Calculated properties

Q: What does r2SCAN+rVV10 give for polar orthorhombic (Pca21) ZrO2 with Y on 12.5% of the cation sites and compensating vacancies on 3.12% of the O sites ((001) film at 0% biaxial strain, one quasi-random Zr28Y4O62 cell) (remark: a more distorted form of the stress-free polar phase is lower)?
A: The mean Bader charge of Y is 2.26 e, the mean Bader charge of Zr is 2.68 e and the mean Bader charge of O is -1.36 e.